First-principles data

formula & system & functional & remark & energy relative to the polar Pca21 film [meV per formula unit] \\
\hline
tetragonal P42/nmc ZrO2 with Ti substituting 6.25% of the cations & clamped to the polar phase's (111) plane at 0% biaxial strain, in its own lowest orientation, one quasi-random Zr30Ti2O64 cell & r2SCAN+rVV10 & this method missed its lab check & 18.5 \\